| Formula | Space group | System | Theory | Remark | Result |
|---|---|---|---|---|---|
| Cu2 Ge1 | P4/nmm | - | HSE06 | - | density of states within about 0.4 eV of the Fermi level 0.256 states/eV per atom |
| As1 S1 Th1 | P4/nmm | (101) slab, 10.7 Å thick | r²SCAN+D4 | - | surface energy 1.03 J/m² |
| Ni7 Pd5 | C2/m | (100) slab, 5.8 Å thick | r2SCAN | - | surface energy 1.74 J/m² |
| Ca1 Hg1 P2 Sr1 | Cmc21 | - | PBEsol | without LO-TO splitting | highest zone-center phonon frequency 281 cm⁻¹ |
| SrRuZnP | P4/nmm | (101) surface, 11.1 Å film | HSEsol+SOC | - | density of states within about 0.2 eV of the Fermi level 0.327 states/eV per atom |
| MgSc2N | P63/mmc | (10-10) surface, 8.3 Å film | HSE06 | doubtful: it includes the strain energy of another functional's geometry | surface energy 1.41 J/m² |
| At4 Ba4 Pb1 | C2/m | (001) slab, 10.6 Å thick | HSE06 | - | ionization potential 3.43 eV |
| Pb5 Ru1 Sn3 | Amm2 | - | r2SCAN | doubtful: the cell and its end members may not have kept one structure | energy of mixing from RuSn8 and RuPb8 in the P-62m structure 8.559 meV/atom |
| Nb1 Pd6 Pt2 | C2/m | (100) slab, 11.1 Å thick | HSE06 | - | calculated band gap 0.00 eV |
| Cd1 Ge2 Na6 | C2/m | - | MS-B86bl | - | density of states within about 0.4 eV of the Fermi level 0.161 states/eV per atom |
| Pd3 Se4 Tl2 | Fmmm | (001) slab, 12.0 Å thick | PBEsol | - | electron affinity 4.09 eV |
| Au2 La3 Rh7 | C2/m | neutral missing Rh atom (VRh) (7-fold site), 36-atom simulation cell | PBEsol | - | density of states within about 0.4 eV of the Fermi level 0.749 states/eV per atom |